Computed values

YCuSnS3 (space group Ama2, No. 40)
functional: DFT (r2SCAN)
cell length a: 10.28 Å
b-axis lattice constant: 12.85 Å
cell parameter along the c axis: 3.998 Å
mass density: 4.617 g/cm^3
mean distance to the closest neighbouring atom: 2.455 Å
avg. distance from Y to its 6 NNs: 2.744 Å

Ta4InSe4S4 (space group F-43m, No. 216), (001) face, 5.2 Å thick film
functional: TM
mean density of states in a window of roughly ±0.2 eV centred on E_F: 0.802 states/eV per atom

Mg2AgF5 (space group Cmcm, No. 63), neutral vacancy on the F sublattice (site 1 of 3), 48-atom cell, μ_i = μ_i(pure element)
functional: hybrid DFT (HSE06)
E_f: 5.54 eV

Zr2BiAs (space group P6_3/mmc, No. 194), substitutional Pb impurity at the Bi site, 1 out of 8
functional: r²SCAN+SOC
mean density of states in a window of roughly ±0.4 eV centred on E_F: 0.417 states/eV per atom